We ran HSE06@PBE on the (11-20) surface of w-BN (space group P63mc) (7.7 Å film) and found that its CBM depth below vacuum is 2.08 eV. In experiments on BN (cubic, F-43m), the electron affinity is -0.3 eV.

We ran PBE on the Ga$_2$GeO$_7$Si (010) surface (space group #8) (film 12.4 angstroms in thickness) and found that its CBM depth below vacuum is 4.77 eV.

We ran r2SCAN on the Ag$_2$CO$_3$ (001) surface (space group #11) (film 5.0 angstroms in thickness) and found that its CBM depth below vacuum is 4.21 eV.

When the (0001) surface of β-Ge3N4 (space group P63/m) (7.7 Å film) is calculated with PBE, the CBM depth below vacuum is 5.16 eV.

We ran r2SCAN on the LaO$_3$Y (10$\bar{1}$0) surface (space group #155) (film 5.2 angstroms in thickness) and found that its CBM depth below vacuum is 1.50 eV.

When the C$_2$HfSi (11$\bar{2}$0) surface (space group #160) (film 6.6 angstroms in thickness) is calculated with HSE06@PBE, the CBM depth below vacuum is 2.61 eV.

When the ordered In$_{0.75}$Ga$_{0.25}$P (010) surface (space group #8) (film 4.1 angstroms in thickness) is calculated with PBEsol, the CBM depth below vacuum is 3.72 eV.

When an ultrathin sheet of 1T-Se$_2$Sn (5-layer) is calculated with LDA, the CBM depth below vacuum is 5.64 eV. In experiments on Se2Sn (P-3m1), the electron affinity is 5.18 eV (n-type).

We ran revTPSS on the (010) surface of orthorhombic CsPbBr3 (space group Pnma) (9.1 Å film) and found that its CBM depth below vacuum is 2.50 eV.

We ran PBE on the (110) surface of beta-cristobalite SiO2 (space group I-42d) (7.1 Å film) and found that its CBM depth below vacuum is 3.98 eV. In the lab, SiO2 (amorphous) shows an electron affinity of 0.9 eV (300 K, approximate).

When an ultrathin sheet of AsSbSeTe$_2$ (space group #160) (2-layer) is calculated with HSE06@PBE (remark: doubtful), the CBM depth below vacuum is 4.08 eV.

We ran PBE on the scheelite GeO$_4$Zr (001) surface (film 7.9 angstroms in thickness) and found that its CBM depth below vacuum is 3.60 eV.

When the rock salt NSc (001) surface (space group #225) (film 13.6 angstroms in thickness) is calculated with r2SCAN, the CBM depth below vacuum is 3.38 eV.

We ran r2SCAN on the zinc blende CSn (110) surface (9.0 Å thick hydrogen-passivated film) and found that its CBM depth below vacuum is 2.59 eV.

When the (110) surface of SrCaTe2 (space group P4/mmm) (16.2 Å film) is calculated with LDA, the CBM depth below vacuum is 3.07 eV.

We ran LDA on the (001) surface of KF (space group Fm-3m) (10.6 Å film) and found that its CBM depth below vacuum is 0.96 eV.

We ran LDA on an ultrathin sheet of SSeSn (space group #156) (2-layer) (remark: doubtful) and found that its CBM depth below vacuum is 5.72 eV.

When the MgO (100) surface (space group #136) (film 5.6 angstroms in thickness) is calculated with r2SCAN+D4, the CBM depth below vacuum is 1.57 eV. Measurements on MgO (Fm-3m) find an electron affinity of 0.85 eV.

When the PdSSe (010) surface (space group #19) (film 5.8 angstroms in thickness) is calculated with PBEsol, the CBM depth below vacuum is 4.65 eV.

We ran HSE06 on the GeMgN$_2$ (11$\bar{2}$0) surface (space group #156) (film 6.4 angstroms in thickness) and found that its CBM depth below vacuum is 3.61 eV.

When the AlB$_2$P$_3$ (110) surface (space group #36) (film 15.5 angstroms in thickness) is calculated with r2SCAN+D4, the CBM depth below vacuum is 4.05 eV.

We ran PBE on the ordered AlP$_{0.5}$As$_{0.5}$ (11$\bar{2}$0) surface (space group #160) (film 7.9 angstroms in thickness) and found that its CBM depth below vacuum is 4.36 eV.

When the GeSi$_5$ (100) surface (space group #44) (7.8 Å thick hydrogen-passivated film) is calculated with PBE, the CBM depth below vacuum is 3.34 eV.

We ran LDA on the ordered Hf$_{0.5}$Zr$_{0.5}$O$_2$ (010) surface (space group #7) (film 5.0 angstroms in thickness) and found that its CBM depth below vacuum is 4.05 eV.

When the Cl$_2$CsI (11$\bar{2}$0) surface (space group #166) (film 15.0 angstroms in thickness) is calculated with LDA, the CBM depth below vacuum is 3.91 eV.

We ran HSE06@PBE on the rock salt BaSe (110) surface (film 4.7 angstroms in thickness) and found that its CBM depth below vacuum is 1.62 eV. Experimentally, BaSe (cubic, Fm-3m) has an electron affinity of 0.95 eV (298 K).

When the (11-20) surface of InGaN2 (space group P3m1) (8.4 Å film) is calculated with HSE06@PBE, the CBM depth below vacuum is 4.44 eV.

We ran HSE06@PBE on the CN$_4$Si$_2$ (100) surface (space group #41) (film 13.8 angstroms in thickness) and found that its CBM depth below vacuum is 2.33 eV.

We ran HSEsol on the ordered In$_{0.2}$Ga$_{0.8}$As (100) surface (space group #44) (film 4.1 angstroms in thickness) and found that its CBM depth below vacuum is 3.52 eV.

When an ultrathin sheet of PbS is calculated with PBE, the CBM depth below vacuum is 2.82 eV.

We ran PBE on the ordered Sc$_{0.5}$Al$_{0.5}$N (11$\bar{2}$0) surface (space group #166) (film 6.1 angstroms in thickness) and found that its CBM depth below vacuum is 2.54 eV.

We ran LDA on a sheet of InSbSTe2 (space group R3m) (1 layer) (remark: doubtful) and found that its CBM depth below vacuum is 5.52 eV.